rhombohedral Ba2CdWO6 [R3, #146]; r2SCAN; mean electron effective mass: 1.28 electron masses
orthorhombic Ta2O4ICl [Amm2, #38]; r2SCAN, of the electrons alone; refractive index: 2.297; birefringence: 0.386
malayaite (CaSnSiO5); HSE06; net magnetic moment: 0.00 μB per atom
RbLaO2 [R-3m]; r2SCAN; static dielectric constant: 18.7
orthorhombic DyOsB2 [Pnma, #62]; r2SCAN; formation energy: -0.65 eV per atom
infinite-layer SrCuO2 [P4/mmm, #123]; r2SCAN; largest atomic moment: 0.46 μB; magnetisation: 0.00 T; lead of parallel spins over the best other order: -30 meV per magnetic atom
Li3MgSn4 [P4/mmm]; PBEsol; net magnetic moment: 0.00 μB per atom
monoclinic ordered Hg0.3Zn0.7Cl2 [C2, #5]; r2SCAN+rVV10; change of the mean refractive index with pressure: 47.25 10⁻³ per GPa; largest acousto-optic figure of merit for longitudinal sound: 99.97 10⁻¹⁵ s³/kg; largest Brillouin figure n⁷p²/ρv: 750.4 10⁻⁹ m² s/kg